DFT results

* CeOI$_{2}$ in R3m: r²SCAN+rVV10 d$_{NN}$(Ce–O) 2.27 Å, d$_{NN}$(Ce–I) 3.27 Å